Simulation summary

## Hf4MoPd3 (P4/mmm)
HSE06 results
computed energy band gap: 0.0 eV

## HfZr4CN4 (I4mm), point defect O_N (site 2 of 4), 1 out of 20
HSE06 results
ΔE_sub: -1.5 eV

## La4Ir4ZnPd3 (P2/m)
PET-OMAD-S (machine-learned potential) results
formation energy from the elements: -0.8 eV atom⁻¹

## MgCdHg2Te4 (R3m), (11-20) surface, 6.9 Å film
HSE06 results
computed min. direct gap: 1.903 eV